Simulation summary

Within PBEsol + SOC, Au₅Ba (space group P6/mmm, No. 191) is found to have an electron phonon coupling lambda of 0.47, a three lowest branches share of lambda of 34 %, a superconducting temperature of 0.38 K, a superconducting temperature anisotropic of 0.43 K, a superconducting temperature by McMillan's formula of 0.44 K and a superconducting temperature by Allen and Dynes formula of 0.45 K. In the lab, it shows a superconducting temperature of 0.7 K.

N-type carriers in orthorhombic perovskite barium plumbate was studied in r2SCAN + SOC (remark: The undoped crystal's own electrons and holes change the coefficient by 10 μV/K or more up to 10¹⁸ per cm³ at 300 K, up to 10¹⁹ at 600 K and up to 10²⁰ at 900 K, and the second set's often at heavier doping and lower temperature too. Those values hang on the gap, and on giving electrons and holes the same relaxation time. r2SCAN usually makes a gap too narrow. HSE06 gives these bands a gap of 0.49 eV), where its Seebeck coefficient at 600 K (doping 1e+18 per cm³) equals -67 μV/K, its Seebeck coefficient at 600 K (doping 1e+19 per cm³) equals -177 μV/K and its Seebeck coefficient at 600 K (doping 1e+20 per cm³) equals -126 μV/K.

orthorhombic ZnSnN2 (space group Pna21) was studied in r2SCAN meta-GGA (remark: signs depend on the cell's orientation), where its piezoelectric stress coefficient (e15) equals -0.35 C/m², its piezoelectric stress coefficient (e24) equals -0.32 C/m², its piezoelectric stress coefficient (e31) equals -0.47 C/m², its piezoelectric stress coefficient (e32) equals -0.50 C/m² and its piezoelectric stress coefficient (e33) equals 0.94 C/m².

Within HSE06 + SOC, holes in BaP4Te2 (space group Pnma) is found to have a Seebeck coefficient at 600 K (doping 1e+18 per cm³) of 654 μV/K, a Seebeck coefficient at 600 K (doping 1e+19 per cm³) of 456 μV/K, a Seebeck coefficient at 600 K (doping 1e+20 per cm³) of 259 μV/K and a Seebeck coefficient at 600 K (doping 1e+21 per cm³) of 72 μV/K.

K2MgSnTe4 (space group I-42m) (at 300 K) was studied in r2SCAN+rVV10, where its cubic forces at classical thermal displacements percent of harmonic equals 22, its four phonon percent of heat carrying phonons scattering equals 11 and its tunnelling percent of conductivity equals 5.

Within r2SCAN meta-GGA, Ba4InSbO8 (space group Cmmm) is found to have an energy above hull of 0.0 meV/atom, a cohesive energy of 5.12 eV/atom, a density of 6.54 g/cm³ and a formation energy with spin-orbit coupling of -2.561 eV/atom.

Within r2SCAN meta-GGA, ZnSeF (space group C2, No. 5) (temperature: 300 K) is found to have a median free path (heat carriers) of 27 nm, a median speed (heat carriers) of 1.8 km/s and a median lifetime (heat carriers) of 13 ps.

Pt₄Ti₃Sb₄ (space group I4̄2m, No. 121) (temperature: 300 K) was studied in r2SCAN meta-GGA, where its frequency below which heat is carried (50%) equals 45 cm-1 and its frequency below which heat is carried (90%) equals 84 cm-1.

Electrons in K2(HCO3)F·H2O (space group P21/m) was studied in HSE06 + SOC, where its Seebeck coefficient at 900 K (doping 1e+18 per cm³) equals -572 μV/K, its Seebeck coefficient at 900 K (doping 1e+19 per cm³) equals -375 μV/K and its Seebeck coefficient at 900 K (doping 1e+20 per cm³) equals -187 μV/K.

Within r2SCAN + SOC, n-type carriers in zinc citrate dihydrate (C₁₂H₁₄O₁₆Zn₃) (space group P1̄, No. 2) (remark: The electrons are so heavy that they may hop rather than move in bands, which the calculation assumes) is found to have a Seebeck coefficient at 600 K (doping 1e+18 per cm³) of -775 μV/K, a Seebeck coefficient at 600 K (doping 1e+19 per cm³) of -576 μV/K, a Seebeck coefficient at 600 K (doping 1e+20 per cm³) of -377 μV/K and a Seebeck coefficient at 600 K (doping 1e+21 per cm³) of -176 μV/K.

Within HSE06 + SOC, positive charge carriers (holes) in ZnCd₂Se₃ (space group Imm2, No. 44) is found to have a highest power factor over relaxation time (300 K) of 6.5 ×10¹⁰ W/(m K² s), a highest power factor over relaxation time (600 K) of 23 ×10¹⁰ W/(m K² s) and a highest power factor over relaxation time (900 K) of 47 ×10¹⁰ W/(m K² s).

Positive charge carriers (holes) in thoreaulite (Ta₂SnO₆) was studied in r2SCAN + SOC, where its highest power factor over relaxation time (300 K) equals 7.6 ×10¹⁰ W/(m K² s), its highest power factor over relaxation time (600 K) equals 15 ×10¹⁰ W/(m K² s) and its highest power factor over relaxation time (900 K) equals 20 ×10¹⁰ W/(m K² s).

Within HSE06 + SOC, positive charge carriers (holes) in Zn₃MgS₄ (space group I4̄2m, No. 121) is found to have a highest power factor over relaxation time (300 K) of 17 ×10¹⁰ W/(m K² s), a highest power factor over relaxation time (600 K) of 52 ×10¹⁰ W/(m K² s) and a highest power factor over relaxation time (900 K) of 87 ×10¹⁰ W/(m K² s).

Within r2SCAN + SOC, n-type carriers in lanthanum tantalum oxynitride (LaTaON₂) (space group Fmmm, No. 69) (remark: The undoped crystal's own electrons and holes change the coefficient by 10 μV/K or more up to 10¹⁸ per cm³ at 900 K, and the second set's often at heavier doping and lower temperature too. Those values hang on the gap, and on giving electrons and holes the same relaxation time. r2SCAN usually makes a gap too narrow. HSE06 gives these bands a gap of 1.60 eV) is found to have a highest power factor over relaxation time (300 K) of 20 ×10¹⁰ W/(m K² s), a highest power factor over relaxation time (600 K) of 45 ×10¹⁰ W/(m K² s) and a highest power factor over relaxation time (900 K) of 74 ×10¹⁰ W/(m K² s).

Within HSE06 hybrid DFT, Li₇SbO₆ (space group R3, No. 146) is found to have an electronic permittivity of 2.92, a refractive index of 1.71, a birefringence of 0.026, a reflectance below the gap of 0.068 and an electronic polarisability of 11.9 Å³ per formula unit.

MgCd2S3 (space group Cmc21) was studied in r2SCAN meta-GGA, where its energy of formation equals -1.1 eV/atom.

Within HSE06 hybrid DFT, Ti₄Pb₂O₉F₂ (space group C2/m, No. 12) is found to have an electronic permittivity of 4.97, a refractive index of 2.23, a birefringence of 0.061, a reflectance below the gap of 0.145 and an electronic polarisability of 28.8 Å³ per formula unit.

CdCu₂SiTeSe₃ (space group Cm, No. 8) (temperature: 300 K) was studied in r2SCAN meta-GGA, where its lattice thermal conductivity (a) equals 3.3 W/(m K), its lattice thermal conductivity (b) equals 3.4 W/(m K) and its lattice thermal conductivity (c) equals 3.0 W/(m K).

Within r2SCAN + SOC, n-type carriers in BeMgSi₂As₄ (space group I4̄, No. 82) is found to have a highest power factor over relaxation time (with a coefficient of at least 100 microvolt per K, 300 K) of 10 ×10¹⁰ W/(m K² s) and a highest power factor over relaxation time (with a coefficient of at least 100 microvolt per K, 600 K) of 40 ×10¹⁰ W/(m K² s).

The W(4f) photoemission peak of tungsten(VI) oxide (WO₃) (space group P4̄2₁m, No. 113) (reference: tungsten, in space group 229) was studied in r2SCAN meta-GGA, where its binding energy from the valence band top equals 33.35 eV, its binding energy shift equals 1.95 eV, its initial state part of the shift equals 0.47 eV and its screening part of the shift equals 1.48 eV.

gallium monoxide (GaO) (space group Imm2, No. 44) was studied in r2SCAN meta-GGA, where its highest phonon frequency equals 732 cm-1, its highest longitudinal phonon frequency at gamma equals 722 cm-1, its mean phonon frequency equals 341 cm-1, its Debye temperature of the mean phonon frequency equals 654 K, its widest phonon gap equals 122 cm-1 and its zero point energy equals 63.4 meV/atom.

silver tricyanomethanide (AgC₄N₃) (space group Ima2, No. 46) was studied in r2SCAN+rVV10 and r2SCAN, where its strongest infrared line equals 2228 cm-1, its strongest infrared line's intensity equals 1019 km/mol, its total infrared intensity equals 2025 km/mol and its highest polar longitudinal frequency equals 2299 cm-1.

MoSeS (space group P-3m1) (at 600 K) was studied in r2SCAN+rVV10, where its frequency below which heat is carried (50%) equals 85 cm-1 and its frequency below which heat is carried (90%) equals 144 cm-1.

N-type carriers in PtPbF₆ (space group R3̄m, No. 166) was studied in HSE06 + SOC, where its Seebeck coefficient at 600 K (doping 1e+18 per cm³) equals -541 μV/K, its Seebeck coefficient at 600 K (doping 1e+19 per cm³) equals -345 μV/K, its Seebeck coefficient at 600 K (doping 1e+20 per cm³) equals -169 μV/K and its Seebeck coefficient at 600 K (doping 1e+21 per cm³) equals -77 μV/K.

Ba₄SbPO (space group I4mm, No. 107) was studied in r2SCAN+rVV10 and r2SCAN, where its mean longitudinal polar phonon equals 22 meV.

Within r2SCAN+U, inverse spinel NFO (space group Imma, No. 74) is found to have a rms displacement along one axis at 298 K (Ni) of 0.064 Å, a rms displacement along one axis at 298 K (Fe) of 0.064 Å and a rms displacement along one axis at 298 K (O) of 0.071 Å.

lithium metaarsenate (LiAsO₃) (space group C2/c, No. 15) (temperature: 300 K) was studied in r2SCAN meta-GGA, where its lattice thermal conductivity (a) equals 1.5 W/(m K), its lattice thermal conductivity (b) equals 1.5 W/(m K) and its lattice thermal conductivity (c) equals 2.8 W/(m K).

Mn₃Rb₂Se₄ (space group Ibam, No. 72) was studied in r2SCAN+rVV10 and HSE06, where its strongest infrared line equals 212 cm-1, its strongest infrared line's intensity equals 327 km/mol, its total infrared intensity equals 952 km/mol and its highest polar longitudinal frequency equals 262 cm-1.

Within r2SCAN+rVV10, BaGa2Te4 (space group Cccm) (at 600 K) is found to have a median free path (heat carriers) of 14 nm, a median speed (heat carriers) of 1.5 km/s and a median lifetime (heat carriers) of 8.6 ps.

MoWS₄ (space group P3̄m1, No. 164) (temperature: 300 K) was studied in r2SCAN+rVV10, where its frequency below which heat is carried (50%) equals 108 cm-1 and its frequency below which heat is carried (90%) equals 151 cm-1.

Within r2SCAN + SOC, positive charge carriers (holes) in AlInCu₂Se₄ (space group I4̄, No. 82) (remark: The undoped crystal's own electrons and holes change the coefficient by 10 μV/K or more up to 10¹⁸ per cm³ at 600 K and up to 10¹⁹ at 900 K, and the second set's often at heavier doping and lower temperature too. Those values, of which some even have their sign reversed, hang on the gap, and on giving electrons and holes the same relaxation time. r2SCAN usually makes a gap too narrow. HSE06 gives these bands a gap of 1.42 eV) is found to have a highest power factor over relaxation time (300 K) of 17 ×10¹⁰ W/(m K² s), a highest power factor over relaxation time (600 K) of 45 ×10¹⁰ W/(m K² s) and a highest power factor over relaxation time (900 K) of 62 ×10¹⁰ W/(m K² s).

Positive charge carriers (holes) in InLaF₆ (space group Fm3̄m, No. 225) was studied in r2SCAN + SOC, where its Seebeck coefficient at 900 K (doping 1e+18 per cm³) equals 854 μV/K, its Seebeck coefficient at 900 K (doping 1e+19 per cm³) equals 656 μV/K, its Seebeck coefficient at 900 K (doping 1e+20 per cm³) equals 458 μV/K and its Seebeck coefficient at 900 K (doping 1e+21 per cm³) equals 262 μV/K.